Within rev-vdW-DF2, cyclo[CH2CHCHCHCH2CHCHCH] adsorbed on Si-terminated PtSi(011) (axes b < a < c) is found to have a net adsorbate charge (Bader partitioning of the electron density) of -1.06 e, a work function change upon adsorption at one adsorbate per 1.58 nm² of -0.58 eV and an ω_max of the adsorbate (harmonic) of 3045 cm-1.

Within PBEsol ΔSCF on r2SCAN+rVV10 geometries, a C atom (in C5H5Ru; bonded to H, 2 C and Ru; one of 5 alike) of the adsorbed product of the step RuCp2 → Ru(C5H5)* + C5H5* on bare Ru(0001) surface (adsorbate coverage of 0.99 per nm²) (remark: not checked against measurements; the product may have lower forms) is found to have a binding-energy shift ΔEB of the C 1s level from that of C bound to H, 2 C and Ru in gaseous Cp2Ru after addition of the adsorbate-free surface's work function φ of -0.47 eV.

Within PBE0-D3(BJ), gaseous SiCl3CH3 is found to have a C-H bond distance of 1.09 Å, a Si-C bond distance of 1.84 Å and a Si-Cl bond distance of 2.04 Å.

the surface reaction C₂H₆(ads) → C₂H₅(ads) + H(ads) on the Mo/N-terminated (001) plane of β-Mo₂N was studied in r2SCAN+rVV10//rev-vdW-DF2 (remark: not checked against measurements), where its ΔEr (each adsorbed species calculated separately) equals -0.13 eV.

CHCHCHC/RuSi(110) (CsCl-type, Ru/Si-terminated) was studied in RPBE//rev-vdW-DF2 (remark: the same calculation in rev-vdW-DF2 missed its lab check), where its formation energy referenced to gas-phase CH₄ and H₂ equals 6.62 eV.

Se on C's site in C [Fd-3m] (in its lowest form at each charge) was studied in r2SCAN, where its lowest principal value of the defect elastic dipole, q = +1, Fermi energy at the valence-band maximum (expansion positive) equals 22.3 eV, its P2 (principal elastic dipole components ordered P1 ≤ P2 ≤ P3, positive = expansive), q = +1, EF = E_VBM equals 41.2 eV and its maximum eigenvalue of the elastic dipole tensor Pij for q = +1 and EF = E_VBM (positive = expansive) equals 41.2 eV.

Interstitial copper (Cuᵢ) in bixbyite Y₂O₃ was studied in DD-RSH-CAM (remark: a lower state may be missing; the carriers may be the host's own; this method missed its lab check on levels), where its 0–0 transition energy for electron capture starting from charge state +2 equals 3.84 eV, its Franck-Condon shift dFC for capture of an electron by a center of charge +2 equals 1.87 eV, its PL peak position for radiative electron capture by the +2 charge state equals 1.97 eV and its 300 K emission peak width (FWHM) for capture of a CBM electron by the +2 charge state equals 0.84 eV.

Within r2SCAN ΔSCF on r2SCAN+rVV10 geometries, a surface O atom (bonded to 2 Ti, and to Mo of the adsorbate; level with the adsorbate-free surface's top heavy atom; one of 2 alike) beside the adsorbed product of the step MoO2Cl2 → MoO2Cl* + Cl* on clean (110) face of TiO₂ in the rutile structure (adsorbate coverage of 0.87 per nm²) (remark: its lab check passed, but had no case like this; the product may have lower forms) is found to have an O 1s BE (vs. E_vac of the adsorbate-free surface, one-point calibration to experiment) of 535.98 eV, an O 1s chemical shift referenced to the substrate's own O 1s line of -0.08 eV, an O 1s core-level shift excluding final-state screening, relative to the same line of the substrate of -0.10 eV and an O 1s XPS shift due to final-state effects, measured from the substrate's own peak of 0.02 eV.